With r2SCAN ΔSCF, we obtain for a Ga atom (with a share of the trapped electrons; neighbours O at 1.84, 1.91 and 1.95 Å; nearest metal Ga at 2.46 Å; 3.04 Å from the defect) at interstitial H (charge -1; as a hydroxyl; nearest metals Zn at 2.6 Å, In at 2.6 Å, In at 2.7 Å, Ga at 3.0 Å and In at 3.4 Å) in melt-quenched amorphous InGaZnO₄ (quench rate 270 K/ps) (remark: not checked against measurements; a learned potential made the glass; metals trap two of the electrons, and in HSE06 such forms are almost never as stable as charge +1; without the cell's charged background, about 0.2 eV higher per unit of positive charge) a Ga 2p binding energy relative to the average for gallium in the defect-free film of -0.25 eV.